Relaxed structures from a DFT study of the reaction N-AlMeCl* + NH2 → N-AlMe(NH2)* + Cl (ligand's substitution by a radical; following N-H* + AlMe2Cl → N-AlMeCl* + CH4; the grafted Al is bonded to one N and one NH2 of the surface) on AlN(10-10), with one NH2 on each top Al and one H on each top N

They can include metastable forms, forms that only their symmetry keeps from distorting, and reference structures, such as a clean host or a free molecule. Many lattices were held, and may come from another functional. Learned potentials proposed many of the starting structures, and made any amorphous part.

A slab (49 Al, 1 C, 40 H and 61 N atoms), relaxed in r2SCAN+rVV10 with the first 72 atoms held:
151
Lattice="10.556 0 0 -4.6852 8.7729 0 0 0 27.5" pbc="T T F"
H 1.182 0.505 6
H 3.92 1.971 6
H 6.657 3.428 6
H -1.161 4.895 6
H 1.577 6.352 6
H 4.315 7.818 6
H 2.739 0.37 6.476
H 5.476 1.83 6.475
H 8.215 3.294 6.476
H 0.396 4.754 6.476
H 3.135 6.218 6.476
H 5.872 7.679 6.476
N 1.778 0.233 6.77
N 4.515 1.695 6.77
N 7.253 3.156 6.77
N -0.566 4.62 6.77
N 2.173 6.081 6.771
N 4.91 7.544 6.77
H 8.093 1.277 7.665
H 0.274 2.738 7.665
H 3.012 4.201 7.665
H 5.75 5.662 7.665
H -2.068 7.125 7.665
H 0.67 8.586 7.665
Al 1.391 0.721 8.49
Al 4.128 2.183 8.49
Al 6.866 3.645 8.49
Al -0.952 5.107 8.49
Al 1.786 6.569 8.49
Al 4.524 8.031 8.49
N 8.298 0.921 8.608
N 0.48 2.384 8.607
N 3.218 3.846 8.607
N 5.956 5.308 8.607
N -1.863 6.77 8.607
N 0.875 8.232 8.607
N 3.023 0.95 9.423
N 5.761 2.412 9.423
N -2.057 3.875 9.423
N 0.681 5.337 9.423
N 3.418 6.799 9.423
N -4.4 8.261 9.423
Al 6.633 0.752 9.457
Al 9.371 2.214 9.457
Al 1.553 3.676 9.457
Al 4.29 5.138 9.457
Al 7.028 6.6 9.457
Al -0.79 8.062 9.457
Al 0.003 0.001 11.213
N 6.924 0.212 11.232
Al 2.741 1.463 11.213
N -0.894 1.674 11.232
Al 5.479 2.925 11.213
N 1.844 3.136 11.232
Al -2.339 4.387 11.213
N 4.581 4.598 11.232
Al 0.398 5.849 11.213
N -3.237 6.06 11.232
Al 3.136 7.311 11.213
N -0.499 7.522 11.232
Al 5.278 0.001 12.131
N 1.648 0.214 12.116
Al 8.016 1.463 12.131
N 4.386 1.676 12.116
Al 0.198 2.925 12.131
N 7.124 3.138 12.116
Al 2.936 4.387 12.131
N -0.694 4.6 12.116
Al 5.673 5.849 12.131
N 2.043 6.062 12.116
Al -2.145 7.311 12.131
N 4.781 7.524 12.116
Al 1.368 0.732 13.903
N 8.294 0.943 13.916
Al 4.109 2.193 13.9
N 0.476 2.408 13.92
Al 6.847 3.658 13.904
N 3.214 3.868 13.918
Al -0.966 5.122 13.909
N 5.95 5.33 13.92
Al 1.765 6.579 13.91
N -1.866 6.791 13.915
Al 4.497 8.04 13.907
N 0.873 8.253 13.919
Al 6.654 0.727 14.817
N 3.02 0.939 14.792
Al -1.174 2.197 14.814
N 5.756 2.401 14.795
Al 1.568 3.662 14.818
N -2.061 3.873 14.799
Al 4.302 5.122 14.818
N 0.677 5.335 14.818
Al -3.511 6.582 14.816
N 3.406 6.793 14.819
Al -0.773 8.033 14.816
N 6.143 8.251 14.794
Al 10.532 0.025 16.562
N 6.934 0.205 16.611
Al 2.725 1.493 16.559
N 9.644 1.674 16.602
Al 5.459 2.952 16.562
N 1.846 3.149 16.604
Al -2.344 4.42 16.574
N 4.58 4.609 16.606
Al 0.426 5.858 16.619
N -3.222 6.074 16.605
Al 3.099 7.294 16.615
N -0.49 7.508 16.606
N 1.646 0.202 17.377
N 4.398 1.647 17.405
N 7.122 3.138 17.394
N -0.683 4.565 17.431
N 4.791 7.502 17.426
Al 8.004 1.474 17.531
Al 0.214 2.884 17.524
Al 2.944 4.386 17.539
Al 5.703 5.824 17.527
Al -2.135 7.326 17.535
Al 0.598 8.761 17.479
N 2.045 6.058 17.56
H 1.442 0.588 18.311
H 4.16 2.015 18.339
H 6.893 3.507 18.331
H -0.781 4.862 18.412
H 4.654 7.781 18.401
N 0.556 2.337 19.223
N 3.346 3.757 19.22
N 6.09 5.282 19.235
N 8.051 1.229 19.336
N -1.876 7.131 19.321
N 0.892 8.247 19.263
Al 1.791 6.532 19.407
H 4.299 3.922 19.532
H 7.001 5.615 19.547
H 6.151 0.199 19.706
H 1.457 2.395 19.679
H -0.03 8.182 19.709
H -0.154 1.976 19.844
H -1.25 6.456 19.76
H 8.443 0.474 19.88
H 7.985 2.044 19.934
H 2.742 3.948 20.011
H 0.527 4.416 20.019
H 5.442 5.463 19.991
H -2.558 7.461 19.992
N 0.531 5.424 20.169
H 4.272 7.288 20.272
C 3.321 6.88 20.633
H 0.365 5.566 21.162
H 3.583 5.958 21.167
H 2.967 7.579 21.405

A slab (49 Al, 1 C, 40 H and 61 N atoms), relaxed in r2SCAN+rVV10 with the first 72 atoms held:
151
Lattice="10.556 0 0 -4.6852 8.7729 0 0 0 27.5" pbc="T T F"
H 1.182 0.505 6
H 3.92 1.971 6
H 6.657 3.428 6
H -1.161 4.895 6
H 1.577 6.352 6
H 4.315 7.818 6
H 2.739 0.37 6.476
H 5.476 1.83 6.475
H 8.215 3.294 6.476
H 0.396 4.754 6.476
H 3.135 6.218 6.476
H 5.872 7.679 6.476
N 1.778 0.233 6.77
N 4.515 1.695 6.77
N 7.253 3.156 6.77
N -0.566 4.62 6.77
N 2.173 6.081 6.771
N 4.91 7.544 6.77
H 8.093 1.277 7.665
H 0.274 2.738 7.665
H 3.012 4.201 7.665
H 5.75 5.662 7.665
H -2.068 7.125 7.665
H 0.67 8.586 7.665
Al 1.391 0.721 8.49
Al 4.128 2.183 8.49
Al 6.866 3.645 8.49
Al -0.952 5.107 8.49
Al 1.786 6.569 8.49
Al 4.524 8.031 8.49
N 8.298 0.921 8.608
N 0.48 2.384 8.607
N 3.218 3.846 8.607
N 5.956 5.308 8.607
N -1.863 6.77 8.607
N 0.875 8.232 8.607
N 3.023 0.95 9.423
N 5.761 2.412 9.423
N -2.057 3.875 9.423
N 0.681 5.337 9.423
N 3.418 6.799 9.423
N -4.4 8.261 9.423
Al 6.633 0.752 9.457
Al 9.371 2.214 9.457
Al 1.553 3.676 9.457
Al 4.29 5.138 9.457
Al 7.028 6.6 9.457
Al -0.79 8.062 9.457
Al 0.003 0.001 11.213
N 6.924 0.212 11.232
Al 2.741 1.463 11.213
N -0.894 1.674 11.232
Al 5.479 2.925 11.213
N 1.844 3.136 11.232
Al -2.339 4.387 11.213
N 4.581 4.598 11.232
Al 0.398 5.849 11.213
N -3.237 6.06 11.232
Al 3.136 7.311 11.213
N -0.499 7.522 11.232
Al 5.278 0.001 12.131
N 1.648 0.214 12.116
Al 8.016 1.463 12.131
N 4.386 1.676 12.116
Al 0.198 2.925 12.131
N 7.124 3.138 12.116
Al 2.936 4.387 12.131
N -0.694 4.6 12.116
Al 5.673 5.849 12.131
N 2.043 6.062 12.116
Al -2.145 7.311 12.131
N 4.781 7.524 12.116
Al 1.372 0.732 13.906
N 8.293 0.944 13.915
Al 4.109 2.193 13.903
N 0.475 2.404 13.917
Al 6.848 3.655 13.909
N 3.214 3.867 13.916
Al -0.969 5.122 13.908
N 5.952 5.328 13.919
Al 1.767 6.58 13.908
N -1.867 6.792 13.916
Al 4.501 8.042 13.906
N 0.871 8.253 13.919
Al 6.651 0.728 14.816
N 3.022 0.941 14.806
Al 9.381 2.195 14.814
N 5.753 2.401 14.805
Al 1.564 3.659 14.81
N -2.06 3.872 14.806
Al 4.304 5.121 14.812
N 0.674 5.333 14.81
Al -3.51 6.579 14.817
N 3.413 6.794 14.807
Al -0.773 8.036 14.818
N -4.406 8.252 14.801
Al 10.533 0.022 16.57
N 6.932 0.21 16.603
Al 2.733 1.484 16.579
N 9.645 1.668 16.598
Al 5.468 2.943 16.579
N 1.844 3.134 16.594
Al -2.339 4.42 16.585
N 4.579 4.595 16.6
Al 0.423 5.875 16.606
N -3.229 6.071 16.606
Al 3.098 7.305 16.599
N -0.504 7.517 16.606
N 1.641 0.21 17.414
N 7.135 3.135 17.406
N -0.671 4.581 17.432
N 4.789 7.495 17.42
Al 8.003 1.461 17.534
N 4.409 1.634 17.45
Al 0.203 2.89 17.512
Al 2.918 4.411 17.469
Al 5.693 5.816 17.525
N 2.044 6.07 17.497
Al -2.143 7.318 17.535
Al 0.626 8.718 17.515
H 6.898 3.488 18.346
H 1.493 0.584 18.362
H 4.235 1.964 18.405
H -0.722 4.839 18.428
H 4.636 7.775 18.392
N 0.459 2.343 19.246
N 6.015 5.241 19.232
N 8.041 1.136 19.318
N 2.962 4.164 19.296
N -1.922 7.085 19.324
N 0.917 8.079 19.253
Al 1.924 6.283 19.443
H -0.224 1.642 19.526
H 2.394 3.39 19.639
H 6.907 5.577 19.586
H -0.014 7.952 19.665
H 6.106 0.014 19.789
H 8.225 0.279 19.818
H 3.847 4.136 19.789
H -1.44 6.308 19.762
H 0.343 3.096 19.919
H 8.147 1.907 19.966
H 5.341 5.426 19.965
H -2.582 7.48 19.982
H 4.362 7.274 20.322
N 0.525 5.443 20.352
C 3.389 6.906 20.67
H 0.854 4.679 20.935
H 0.055 6.068 21.002
H 3.625 6.06 21.33
H 2.988 7.683 21.336

A slab (49 Al, 1 C, 40 H and 61 N atoms), relaxed in r2SCAN+rVV10 with the first 72 atoms held:
151
Lattice="10.556 0 0 -4.6852 8.7729 0 0 0 27.5" pbc="T T F"
H 1.182 0.505 6
H 3.92 1.971 6
H 6.657 3.428 6
H -1.161 4.895 6
H 1.577 6.352 6
H 4.315 7.818 6
H 2.739 0.37 6.476
H 5.476 1.83 6.475
H 8.215 3.294 6.476
H 0.396 4.754 6.476
H 3.135 6.218 6.476
H 5.872 7.679 6.476
N 1.778 0.233 6.77
N 4.515 1.695 6.77
N 7.253 3.156 6.77
N -0.566 4.62 6.77
N 2.173 6.081 6.771
N 4.91 7.544 6.77
H 8.093 1.277 7.665
H 0.274 2.738 7.665
H 3.012 4.201 7.665
H 5.75 5.662 7.665
H -2.068 7.125 7.665
H 0.67 8.586 7.665
Al 1.391 0.721 8.49
Al 4.128 2.183 8.49
Al 6.866 3.645 8.49
Al -0.952 5.107 8.49
Al 1.786 6.569 8.49
Al 4.524 8.031 8.49
N 8.298 0.921 8.608
N 0.48 2.384 8.607
N 3.218 3.846 8.607
N 5.956 5.308 8.607
N -1.863 6.77 8.607
N 0.875 8.232 8.607
N 3.023 0.95 9.423
N 5.761 2.412 9.423
N -2.057 3.875 9.423
N 0.681 5.337 9.423
N 3.418 6.799 9.423
N -4.4 8.261 9.423
Al 6.633 0.752 9.457
Al 9.371 2.214 9.457
Al 1.553 3.676 9.457
Al 4.29 5.138 9.457
Al 7.028 6.6 9.457
Al -0.79 8.062 9.457
Al 0.003 0.001 11.213
N 6.924 0.212 11.232
Al 2.741 1.463 11.213
N -0.894 1.674 11.232
Al 5.479 2.925 11.213
N 1.844 3.136 11.232
Al -2.339 4.387 11.213
N 4.581 4.598 11.232
Al 0.398 5.849 11.213
N -3.237 6.06 11.232
Al 3.136 7.311 11.213
N -0.499 7.522 11.232
Al 5.278 0.001 12.131
N 1.648 0.214 12.116
Al 8.016 1.463 12.131
N 4.386 1.676 12.116
Al 0.198 2.925 12.131
N 7.124 3.138 12.116
Al 2.936 4.387 12.131
N -0.694 4.6 12.116
Al 5.673 5.849 12.131
N 2.043 6.062 12.116
Al -2.145 7.311 12.131
N 4.781 7.524 12.116
Al 1.369 0.731 13.902
N 8.294 0.944 13.916
Al 4.11 2.194 13.9
N 0.475 2.406 13.921
Al 6.85 3.659 13.905
N 3.213 3.868 13.918
Al -0.966 5.121 13.911
N 5.951 5.329 13.919
Al 1.765 6.579 13.91
N -1.867 6.79 13.915
Al 4.497 8.04 13.906
N 0.872 8.253 13.918
Al 6.653 0.728 14.814
N 3.021 0.939 14.79
Al 9.381 2.196 14.818
N 5.757 2.403 14.795
Al 1.565 3.661 14.817
N -2.059 3.873 14.807
Al 4.302 5.123 14.815
N 0.678 5.334 14.819
Al -3.511 6.579 14.817
N 3.407 6.793 14.816
Al -0.774 8.032 14.815
N 6.144 8.25 14.793
Al 10.534 0.024 16.56
N 6.933 0.2 16.604
Al 2.724 1.49 16.556
N 9.64 1.67 16.608
Al 5.461 2.957 16.561
N 1.838 3.143 16.605
Al -2.338 4.419 16.586
N 4.576 4.611 16.604
Al 0.427 5.86 16.62
N -3.224 6.071 16.607
Al 3.101 7.293 16.611
N -0.494 7.506 16.605
N 1.645 0.208 17.375
N 4.404 1.641 17.395
N 7.124 3.135 17.4
N -0.675 4.571 17.444
N 4.793 7.502 17.423
Al 7.994 1.465 17.53
Al 0.206 2.886 17.529
Al 2.935 4.38 17.526
Al 5.7 5.822 17.525
Al -2.144 7.331 17.53
Al 0.602 8.752 17.476
N 2.051 6.058 17.554
H 1.449 0.607 18.31
H 4.205 2.029 18.326
H 6.887 3.5 18.337
H -0.732 4.858 18.435
H 4.657 7.784 18.397
N 0.457 2.191 19.209
N 3.194 3.79 19.232
N 6.048 5.264 19.234
N 8.025 1.17 19.328
N -1.92 7.158 19.325
N 0.863 8.214 19.256
Al 1.792 6.5 19.411
H -0.381 1.731 19.559
H 2.699 3.008 19.638
H 6.935 5.622 19.581
H 6.076 0.173 19.737
H -0.078 8.114 19.661
H 4.041 3.954 19.758
H -1.391 6.414 19.771
H 8.277 0.346 19.854
H 8.016 1.961 19.961
H 0.847 2.71 19.983
H 5.374 5.419 19.973
H -2.616 7.523 19.964
N 0.45 5.497 20.204
H 4.29 7.239 20.287
H 0.699 4.543 20.432
C 3.321 6.864 20.634
H 0.13 5.902 21.081
H 3.539 5.939 21.183
H 2.971 7.578 21.394

A slab (49 Al, 1 C, 1 Cl, 40 H and 61 N atoms, net moment 1 μB), relaxed in r2SCAN+rVV10 with the first 72 atoms held:
152
Lattice="10.556 0 0 -4.6852 8.7729 0 0 0 30" pbc="T T F"
H 1.182 0.505 6
H 3.92 1.971 6
H 6.657 3.428 6
H -1.161 4.895 6
H 1.577 6.352 6
H 4.315 7.818 6
H 2.739 0.37 6.476
H 5.476 1.83 6.475
H 8.215 3.294 6.476
H 0.396 4.754 6.476
H 3.135 6.218 6.476
H 5.872 7.679 6.476
N 1.778 0.233 6.77
N 4.515 1.695 6.77
N 7.253 3.156 6.77
N -0.566 4.62 6.77
N 2.173 6.081 6.771
N 4.91 7.544 6.77
H 8.093 1.277 7.665
H 0.274 2.738 7.665
H 3.012 4.201 7.665
H 5.75 5.662 7.665
H -2.068 7.125 7.665
H 0.67 8.586 7.665
Al 1.391 0.721 8.49
Al 4.128 2.183 8.49
Al 6.866 3.645 8.49
Al -0.952 5.107 8.49
Al 1.786 6.569 8.49
Al 4.524 8.031 8.49
N 8.298 0.921 8.608
N 0.48 2.384 8.607
N 3.218 3.846 8.607
N 5.956 5.308 8.607
N -1.863 6.77 8.607
N 0.875 8.232 8.607
N 3.023 0.95 9.423
N 5.761 2.412 9.423
N -2.057 3.875 9.423
N 0.681 5.337 9.423
N 3.418 6.799 9.423
N -4.4 8.261 9.423
Al 6.633 0.752 9.457
Al 9.371 2.214 9.457
Al 1.553 3.676 9.457
Al 4.29 5.138 9.457
Al 7.028 6.6 9.457
Al -0.79 8.062 9.457
Al 0.003 0.001 11.213
N 6.924 0.212 11.232
Al 2.741 1.463 11.213
N -0.894 1.674 11.232
Al 5.479 2.925 11.213
N 1.844 3.136 11.232
Al -2.339 4.387 11.213
N 4.581 4.598 11.232
Al 0.398 5.849 11.213
N -3.237 6.06 11.232
Al 3.136 7.311 11.213
N -0.499 7.522 11.232
Al 5.278 0.001 12.131
N 1.648 0.214 12.116
Al 8.016 1.463 12.131
N 4.386 1.676 12.116
Al 0.198 2.925 12.131
N 7.124 3.138 12.116
Al 2.936 4.387 12.131
N -0.694 4.6 12.116
Al 5.673 5.849 12.131
N 2.043 6.062 12.116
Al -2.145 7.311 12.131
N 4.781 7.524 12.116
Al 1.369 0.732 13.902
N 8.293 0.942 13.916
Al 4.108 2.194 13.9
N 0.477 2.408 13.92
Al 6.848 3.658 13.904
N 3.213 3.869 13.919
Al -0.965 5.122 13.91
N 5.95 5.33 13.919
Al 1.764 6.579 13.911
N -1.865 6.791 13.914
Al 4.497 8.04 13.905
N 0.873 8.253 13.918
Al 6.652 0.728 14.817
N 3.02 0.941 14.79
Al 9.382 2.196 14.813
N 5.755 2.402 14.795
Al 1.567 3.662 14.821
N -2.059 3.872 14.798
Al 4.302 5.121 14.819
N 0.677 5.335 14.827
Al -3.511 6.582 14.815
N 3.405 6.793 14.819
Al -0.774 8.035 14.814
N 6.143 8.251 14.789
Al 10.539 0.025 16.559
N 6.928 0.206 16.614
Al 2.722 1.492 16.559
N 9.642 1.671 16.597
Al 5.457 2.953 16.563
N 1.843 3.154 16.609
Al -2.346 4.418 16.572
N 4.578 4.61 16.606
Al 0.425 5.862 16.629
N -3.22 6.072 16.6
Al 3.103 7.302 16.608
N -0.489 7.508 16.601
N 1.651 0.201 17.371
N 4.395 1.648 17.405
N 7.121 3.138 17.394
N -0.683 4.564 17.444
N 4.792 7.504 17.422
Al 8.005 1.477 17.527
Al 0.212 2.874 17.531
Al 2.947 4.384 17.544
Al 5.705 5.823 17.529
Al -2.138 7.328 17.529
Al 0.586 8.762 17.482
N 2.049 6.067 17.577
H 1.415 0.611 18.297
H 4.151 2.026 18.335
H 6.896 3.527 18.326
H -0.817 4.824 18.427
H 4.671 7.782 18.398
N 0.539 2.17 19.182
N 3.363 3.78 19.219
N 6.105 5.282 19.23
N 8.033 1.224 19.339
N -1.95 7.093 19.312
N 0.949 8.27 19.265
Al 1.904 6.605 19.398
H 4.314 3.91 19.544
H 6.968 5.733 19.545
H 6.288 0.218 19.618
H 1.288 2.541 19.75
H -0.258 2.003 19.784
H -1.322 6.49 19.825
H 8.542 0.53 19.869
H 7.961 2.054 19.917
H 0.112 8.272 19.853
H 2.752 3.854 20.022
H 5.431 5.412 19.974
H -2.323 7.775 19.961
H 4.366 7.3 20.304
Cl 0.573 5.281 20.556
C 3.402 6.907 20.647
H 3.628 5.977 21.18
H 3.033 7.61 21.408
N -0.426 8.181 22.096
H -0.357 7.174 22.292
H 0.123 8.612 22.85

A slab (49 Al, 1 C, 1 Cl, 40 H and 61 N atoms, net moment 1 μB), relaxed in r2SCAN+rVV10 with the first 72 atoms held:
152
Lattice="10.556 0 0 -4.6852 8.7729 0 0 0 30" pbc="T T F"
H 1.182 0.505 6
H 3.92 1.971 6
H 6.657 3.428 6
H -1.161 4.895 6
H 1.577 6.352 6
H 4.315 7.818 6
H 2.739 0.37 6.476
H 5.476 1.83 6.475
H 8.215 3.294 6.476
H 0.396 4.754 6.476
H 3.135 6.218 6.476
H 5.872 7.679 6.476
N 1.778 0.233 6.77
N 4.515 1.695 6.77
N 7.253 3.156 6.77
N -0.566 4.62 6.77
N 2.173 6.081 6.771
N 4.91 7.544 6.77
H 8.093 1.277 7.665
H 0.274 2.738 7.665
H 3.012 4.201 7.665
H 5.75 5.662 7.665
H -2.068 7.125 7.665
H 0.67 8.586 7.665
Al 1.391 0.721 8.49
Al 4.128 2.183 8.49
Al 6.866 3.645 8.49
Al -0.952 5.107 8.49
Al 1.786 6.569 8.49
Al 4.524 8.031 8.49
N 8.298 0.921 8.608
N 0.48 2.384 8.607
N 3.218 3.846 8.607
N 5.956 5.308 8.607
N -1.863 6.77 8.607
N 0.875 8.232 8.607
N 3.023 0.95 9.423
N 5.761 2.412 9.423
N -2.057 3.875 9.423
N 0.681 5.337 9.423
N 3.418 6.799 9.423
N -4.4 8.261 9.423
Al 6.633 0.752 9.457
Al 9.371 2.214 9.457
Al 1.553 3.676 9.457
Al 4.29 5.138 9.457
Al 7.028 6.6 9.457
Al -0.79 8.062 9.457
Al 0.003 0.001 11.213
N 6.924 0.212 11.232
Al 2.741 1.463 11.213
N -0.894 1.674 11.232
Al 5.479 2.925 11.213
N 1.844 3.136 11.232
Al -2.339 4.387 11.213
N 4.581 4.598 11.232
Al 0.398 5.849 11.213
N -3.237 6.06 11.232
Al 3.136 7.311 11.213
N -0.499 7.522 11.232
Al 5.278 0.001 12.131
N 1.648 0.214 12.116
Al 8.016 1.463 12.131
N 4.386 1.676 12.116
Al 0.198 2.925 12.131
N 7.124 3.138 12.116
Al 2.936 4.387 12.131
N -0.694 4.6 12.116
Al 5.673 5.849 12.131
N 2.043 6.062 12.116
Al -2.145 7.311 12.131
N 4.781 7.524 12.116
Al 1.369 0.732 13.903
N 8.294 0.943 13.914
Al 4.108 2.194 13.9
N 0.476 2.408 13.921
Al 6.848 3.659 13.904
N 3.213 3.868 13.919
Al -0.965 5.123 13.91
N 5.95 5.33 13.92
Al 1.764 6.579 13.911
N -1.866 6.791 13.916
Al 4.497 8.04 13.905
N 0.871 8.252 13.919
Al 6.653 0.729 14.812
N 3.02 0.941 14.792
Al 9.381 2.196 14.813
N 5.756 2.403 14.793
Al 1.566 3.662 14.821
N -2.059 3.873 14.799
Al 4.302 5.121 14.818
N 0.677 5.336 14.826
Al -3.511 6.582 14.817
N 3.406 6.791 14.817
Al -0.775 8.034 14.818
N 6.143 8.25 14.79
Al 10.537 0.027 16.559
N 6.932 0.204 16.603
Al 2.724 1.494 16.561
N 9.639 1.67 16.597
Al 5.459 2.955 16.561
N 1.842 3.153 16.609
Al -2.344 4.417 16.573
N 4.578 4.612 16.606
Al 0.425 5.862 16.627
N -3.22 6.073 16.606
Al 3.103 7.299 16.607
N -0.49 7.509 16.61
N 1.649 0.204 17.373
N 4.4 1.65 17.402
N 7.123 3.138 17.392
N -0.681 4.565 17.44
N 4.792 7.505 17.422
Al 7.999 1.471 17.53
Al 0.21 2.872 17.53
Al 2.945 4.384 17.544
Al 5.702 5.826 17.527
Al -2.141 7.333 17.531
Al 0.6 8.77 17.475
N 2.048 6.065 17.574
H 1.415 0.628 18.296
H 4.158 2.026 18.335
H 6.894 3.51 18.328
H -0.803 4.817 18.427
H 4.666 7.792 18.396
N 0.499 2.152 19.181
N 3.356 3.775 19.216
N 6.087 5.281 19.232
N 8.023 1.206 19.327
N -1.922 7.165 19.335
N 0.857 8.214 19.25
Al 1.885 6.599 19.399
H 4.301 3.911 19.558
H 6.969 5.664 19.564
H -0.081 8.063 19.646
H -0.342 1.889 19.686
H 6.019 0.163 19.794
H 1.138 2.582 19.833
H 8.355 0.429 19.879
H 7.902 1.999 19.946
H -1.467 6.431 19.864
H -2.591 7.631 19.937
H 2.732 3.805 20.011
H 5.416 5.427 19.976
H 4.352 7.294 20.288
Cl 0.547 5.261 20.539
C 3.388 6.913 20.638
H 3.608 5.981 21.172
H 3.02 7.619 21.395
H -0.568 7.658 22.192
N 0.406 7.95 22.347
H 0.757 7.217 22.976

A slab (49 Al, 1 C, 1 Cl, 40 H and 61 N atoms, net moment 1 μB), relaxed in r2SCAN+rVV10 with the first 72 atoms held:
152
Lattice="10.556 0 0 -4.6852 8.7729 0 0 0 30" pbc="T T F"
H 1.182 0.505 6
H 3.92 1.971 6
H 6.657 3.428 6
H -1.161 4.895 6
H 1.577 6.352 6
H 4.315 7.818 6
H 2.739 0.37 6.476
H 5.476 1.83 6.475
H 8.215 3.294 6.476
H 0.396 4.754 6.476
H 3.135 6.218 6.476
H 5.872 7.679 6.476
N 1.778 0.233 6.77
N 4.515 1.695 6.77
N 7.253 3.156 6.77
N -0.566 4.62 6.77
N 2.173 6.081 6.771
N 4.91 7.544 6.77
H 8.093 1.277 7.665
H 0.274 2.738 7.665
H 3.012 4.201 7.665
H 5.75 5.662 7.665
H -2.068 7.125 7.665
H 0.67 8.586 7.665
Al 1.391 0.721 8.49
Al 4.128 2.183 8.49
Al 6.866 3.645 8.49
Al -0.952 5.107 8.49
Al 1.786 6.569 8.49
Al 4.524 8.031 8.49
N 8.298 0.921 8.608
N 0.48 2.384 8.607
N 3.218 3.846 8.607
N 5.956 5.308 8.607
N -1.863 6.77 8.607
N 0.875 8.232 8.607
N 3.023 0.95 9.423
N 5.761 2.412 9.423
N -2.057 3.875 9.423
N 0.681 5.337 9.423
N 3.418 6.799 9.423
N -4.4 8.261 9.423
Al 6.633 0.752 9.457
Al 9.371 2.214 9.457
Al 1.553 3.676 9.457
Al 4.29 5.138 9.457
Al 7.028 6.6 9.457
Al -0.79 8.062 9.457
Al 0.003 0.001 11.213
N 6.924 0.212 11.232
Al 2.741 1.463 11.213
N -0.894 1.674 11.232
Al 5.479 2.925 11.213
N 1.844 3.136 11.232
Al -2.339 4.387 11.213
N 4.581 4.598 11.232
Al 0.398 5.849 11.213
N -3.237 6.06 11.232
Al 3.136 7.311 11.213
N -0.499 7.522 11.232
Al 5.278 0.001 12.131
N 1.648 0.214 12.116
Al 8.016 1.463 12.131
N 4.386 1.676 12.116
Al 0.198 2.925 12.131
N 7.124 3.138 12.116
Al 2.936 4.387 12.131
N -0.694 4.6 12.116
Al 5.673 5.849 12.131
N 2.043 6.062 12.116
Al -2.145 7.311 12.131
N 4.781 7.524 12.116
Al 1.369 0.732 13.901
N 8.294 0.943 13.917
Al 4.111 2.194 13.901
N 0.476 2.408 13.92
Al 6.847 3.658 13.904
N 3.216 3.869 13.917
Al -0.968 5.121 13.91
N 5.951 5.331 13.919
Al 1.764 6.579 13.911
N -1.866 6.791 13.916
Al 4.496 8.039 13.905
N 0.873 8.253 13.919
Al 6.653 0.728 14.819
N 3.021 0.939 14.789
Al -1.175 2.198 14.814
N 5.757 2.404 14.8
Al 1.569 3.662 14.815
N -2.062 3.872 14.8
Al 4.304 5.122 14.819
N 0.675 5.334 14.824
Al -3.51 6.579 14.818
N 3.405 6.792 14.818
Al -0.772 8.033 14.815
N 6.144 8.25 14.79
Al 10.527 0.028 16.552
N 6.931 0.2 16.61
Al 2.734 1.497 16.553
N 9.646 1.677 16.602
Al 5.462 2.958 16.571
N 1.851 3.151 16.598
Al -2.344 4.413 16.578
N 4.583 4.617 16.605
Al 0.418 5.859 16.623
N -3.219 6.07 16.608
Al 3.1 7.296 16.61
N -0.491 7.51 16.605
N 1.643 0.211 17.362
N 4.402 1.645 17.406
N 7.126 3.136 17.407
N -0.682 4.563 17.441
N 4.787 7.508 17.421
Al 8.006 1.461 17.54
Al 0.222 2.884 17.521
Al 2.95 4.38 17.537
Al 5.707 5.835 17.541
Al -2.139 7.329 17.529
Al 0.6 8.763 17.485
N 2.044 6.055 17.565
H 1.448 0.555 18.309
H 4.172 2.045 18.333
H 6.931 3.449 18.367
H -0.88 4.777 18.429
H 4.669 7.814 18.39
N 0.63 2.449 19.245
N 3.398 3.756 19.199
N 8.037 1.18 19.33
N 5.989 5.369 19.267
N -1.875 7.259 19.335
N 0.823 8.183 19.267
Al 1.805 6.546 19.384
H 4.324 4.041 19.518
H 1.551 2.184 19.565
H -0.149 8.049 19.617
H 6.923 5.276 19.656
H 6 0.138 19.793
H -1.62 6.395 19.812
H 8.37 0.383 19.853
H 8.16 2.002 19.917
H -0.074 2.156 19.911
H -2.673 7.603 19.864
H 2.786 3.713 20.001
H 0.704 4.234 19.988
H 5.39 5.67 20.022
N 0.762 5.231 20.276
H 4.191 7.285 20.33
Cl -1.733 4.287 20.712
C 3.255 6.854 20.702
H 3.53 5.931 21.221
H 0.62 5.274 21.281
H 2.878 7.547 21.467
